Simulation summary

compound & space group & case & method & remark & electron affinity [eV] \\
\hline
CdSe & - & (10-10) film, about 8 Å thick, with S for the outermost Se & rVV10 & - & 4.7 \\
hafnium zirconate (HfZrO4) & I41/a, No. 88 & (110) slab, 5.4 Å thick & PBE & - & 2.2 \\
MgZnHgTe3 & Imm2, No. 44 & (100) slab, 4.5 Å thick & PBEsol & - & 3.6 \\
ScGe2SbSe5 & - & sheet & PBEsol & doubtful & 5.5 \\